Simulation summary

[r²SCAN] a regular In-O bond near the interface of amorphous HfO2 on amorphous In2O3, 0.5 Å into the amorphous In2O3 from interface 1, total charge 0, reaction: among the atoms of In-O + H2, a step that breaks In-O, In-O, In-O, In-O, In-O, In-O and H-H and forms In-O, In-O, In-O, In-H, In-H, In-O, In-O, In-O and O-H (remark: one path at one site in one model; a more direct path may be much lower; not checked against measurements): energy of the transition state with respect to the neutral site plus free H2 = 1.94 eV
[HISS] an O vacancy near the interface of amorphous HfO2 on amorphous InGaZnO4, 0.7 Å into the amorphous HfO2 from interface 2, total charge 0, reaction: the O vacancy + H2 → 2 H on its cations (remark: one path at one site in one model; not checked against measurements): energy of the transition state with respect to the neutral site plus free H2 = 1.27 eV, energy change from the isolated neutral site and gaseous H2 to the final state = -0.36 eV
[r²SCAN] V_O defect in the interface region of a-ZrO2 on a-Al2O3, 0.1 Å into the amorphous Al2O3 from interface 1, total charge 0, reaction: the O vacancy + H2 → 2 H on its cations (remark: one path at one site in one model; the H2 is bound to the site; a doubtful saddle; no saddle lies above both ends; not checked against measurements): energy of the transition state with respect to the neutral site plus free H2 = 0.71 eV
[RPBE] an O vacancy near the interface of SiO2 on Si0.75Ge0.25(001) strained to Si, 2.0 Å into the amorphous SiO2 from interface 1, total charge 0, reaction: Si-Si + H2 → Si-H + H-Si (remark: one path at one site in one model; may include a change elsewhere in the stack; not checked against measurements): energy of the transition state with respect to the neutral site plus free H2 = 2.45 eV, energy change from the isolated neutral site and gaseous H2 to the final state = 0.31 eV
[r²SCAN] an O vacancy near the interface of amorphous HfO2 on amorphous Al2O3, 0.1 Å into the amorphous Al2O3 from interface 1, total charge 0, reaction: the O vacancy + H2 → 2 H on its cations (remark: one path at one site in one model; more than one step, with one saddle converged; a lower spin state wasn't relaxed; not checked against measurements): energy of the transition state with respect to the neutral site plus free H2 = 0.62 eV
[HSE06] an O vacancy near the interface of amorphous Al2O3 on bixbyite In2O3(001), 0.1 Å into the bixbyite In2O3 from interface 2, total charge 0, reaction: the O vacancy + H2 → 2 H on its cations (remark: one path at one site in one model; may include a change elsewhere in the stack; more than one step, with one saddle converged; not checked against measurements): energy of the transition state with respect to the neutral site plus free H2 = 2.13 eV
[r²SCAN+rVV10] regular Si-O bond near the interface of monoclinic HfO2(001) on amorphous SiO2, 0.6 Å into the amorphous SiO2 from interface 1, total charge 0, reaction: Si-O + H2 → Si-H + H-O (remark: one path at one site in one model; the bonds that change differ from those named; may include a change elsewhere in the stack; more than one step, with one saddle converged; not checked against measurements): energy of the transition state with respect to the neutral site plus free H2 = 2.17 eV
[HISS] regular Hf-O bond near the interface of HfO2 on Si(001), 1.7 Å into the amorphous HfO2 from interface 1, the upper (001) face of Si against HfO2, total charge 0, reaction: among the atoms of Hf-O + H2, a step that breaks Si-O and H-H and forms Si-H, O-Hf and O-H (remark: one path at one site in one model; a more direct path may be much lower; an end point may not be fully relaxed; more than one step, with one saddle converged; not checked against measurements): energy of the transition state with respect to the neutral site plus free H2 = 2.73 eV
[r²SCAN] regular Al-O bond near the interface of Al2O3 on cation-terminated In0.5Ga0.5As(001), 1.3 Å into the amorphous Al2O3 from interface 1, the upper cation-terminated (001) face of In0.5Ga0.5As against Al2O3, total charge 0, reaction: among the atoms of Al-O + H2, a step that breaks Ga-O, O-Al, O-Al and H-H and forms Ga-H, In-O and O-H (remark: one path at one site in one model; a more direct path may be much lower; not checked against measurements): energy of the transition state with respect to the neutral site plus free H2 = 2.24 eV
[HISS] a regular Si-Si bond near the interface of SiO2 on Si(001), 0.2 Å into the amorphous SiO2 from interface 2, total charge 0, reaction: Si-Si + H2 → Si-H + H-Si (remark: one path at one site in one model; a route with other bond changes is lower; not checked against measurements): energy of the transition state with respect to the neutral site plus free H2 = 3.04 eV
[r²SCAN+rVV10] near-interface O vacancy in SiO2/4H-SiC(11-20), 0.0 Å into the amorphous SiO2 from interface 1, total charge 0, reaction: Si-Si + H2 → Si-H + H-Si (remark: one path at one site in one model; may include a change elsewhere in the stack; not checked against measurements): energy of the transition state with respect to the neutral site plus free H2 = 2.09 eV, energy change from the isolated neutral site and gaseous H2 to the final state = 0.31 eV
[r²SCAN+rVV10] O vacancy near the interface of SiO2 on relaxed Si0.25Ge0.75(001), 0.1 Å into the Si0.25Ge0.75 from interface 1, total charge 0, reaction: Si-Si + H2 → Si-H + H-Si (remark: one path at one site in one model; not checked against measurements): energy of the transition state with respect to the neutral site plus free H2 = 2.12 eV, energy change from the isolated neutral site and gaseous H2 to the final state = 0.45 eV